First-principles data

1. PbSnSTe (R3m), neutral vacant sulfur site (VS), 28-atom cell, from the pure elements: r2SCAN+rVV10 formation energy 2.38 eV
2. ordered Hf$_{0.2}$Zr$_{0.8}$N (I4/m), (001)-oriented surface, 4.5 Å film: vdW-DF-C09 work function 2.04 eV